{"formula": "Ru₃Rh", "sg": "P6₃/mmc", "xc": "r2SCAN", "shear modulus [GPa]": 179, "E [GPa]": 455, "Poisson's ratio": 0.27, "volumetric mass density [g/cc]": 12.5, "bulk modulus B [GPa]": 327, "universal anisotropic index": 0.11}
{"formula": "La₃Re₂O₁₀", "sg": "C2/m", "xc": "r2SCAN", "shear modulus [GPa]": 57.2, "E [GPa]": 150, "Poisson's ratio": 0.31, "volumetric mass density [g/cc]": 7.87, "bulk modulus B [GPa]": 128, "universal anisotropic index": 0.68}
{"formula": "TiGa₃", "sg": "I4/mmm", "xc": "r2SCAN", "shear modulus [GPa]": 78.4, "E [GPa]": 191, "Poisson's ratio": 0.22, "volumetric mass density [g/cc]": 6.95, "bulk modulus B [GPa]": 112, "universal anisotropic index": 0.04}
{"formula": "La₇Zn₃", "sg": "C2/m", "xc": "r2SCAN", "shear modulus [GPa]": 15.6, "E [GPa]": 40.7, "Poisson's ratio": 0.31, "volumetric mass density [g/cc]": 6.39, "bulk modulus B [GPa]": 34.9, "universal anisotropic index": 0.32}
{"formula": "TlV2Cl8", "sg": "C2/m", "xc": "r2SCAN+U+rVV10", "shear modulus [GPa]": 4.8, "E [GPa]": 12.8, "Poisson's ratio": 0.34, "volumetric mass density [g/cc]": 3.05, "bulk modulus B [GPa]": 13.2, "universal anisotropic index": 3.8}
{"formula": "K3LaSb2O6", "sg": "P-3m1", "xc": "r2SCAN", "shear modulus [GPa]": 21.5, "E [GPa]": 54.6, "Poisson's ratio": 0.27, "volumetric mass density [g/cc]": 4.12, "bulk modulus B [GPa]": 37.8, "universal anisotropic index": 0.83}
{"formula": "CaLa₉Sn₂", "sg": "P4/mmm", "xc": "r2SCAN", "shear modulus [GPa]": 17.8, "E [GPa]": 44.9, "Poisson's ratio": 0.26, "volumetric mass density [g/cc]": 6.14, "bulk modulus B [GPa]": 31.4, "universal anisotropic index": 0.52}
{"formula": "La₄PdGa", "sg": "C2/c", "xc": "r2SCAN", "shear modulus [GPa]": 14.6, "E [GPa]": 37.8, "Poisson's ratio": 0.29, "volumetric mass density [g/cc]": 6.92, "bulk modulus B [GPa]": 26.1, "universal anisotropic index": 1.7}
{"formula": "HfPdGa₅", "sg": "P4/mmm", "xc": "r2SCAN", "shear modulus [GPa]": 35.0, "E [GPa]": 94.8, "Poisson's ratio": 0.35, "volumetric mass density [g/cc]": 8.78, "bulk modulus B [GPa]": 107, "universal anisotropic index": 0.30}
{"formula": "YRhIr2Ga4", "sg": "R-3m", "xc": "r2SCAN", "shear modulus [GPa]": 63.0, "E [GPa]": 165, "Poisson's ratio": 0.31, "volumetric mass density [g/cc]": 10.9, "bulk modulus B [GPa]": 134, "universal anisotropic index": 1.3}
{"formula": "SrRhCu", "sg": "Imma", "xc": "r2SCAN", "shear modulus [GPa]": 33.5, "E [GPa]": 89.4, "Poisson's ratio": 0.33, "volumetric mass density [g/cc]": 7.60, "bulk modulus B [GPa]": 89.4, "universal anisotropic index": 0.36}
{"formula": "CaAg₄Al₈", "sg": "I4/mmm", "xc": "r2SCAN", "shear modulus [GPa]": 51.0, "E [GPa]": 129, "Poisson's ratio": 0.26, "volumetric mass density [g/cc]": 5.00, "bulk modulus B [GPa]": 89.9, "universal anisotropic index": 0.01}